Simulation summary

formula, case, functional, remark, "segregation energy at the most stable site, relative to the most stable site in bulk Al (negative = bound) [eV]"
Cu-doped Σ5 (001) twist grain boundary of fcc Al, 1.25 solute atoms/nm², RPBE, the same calculation in r2SCAN missed its lab check, -0.22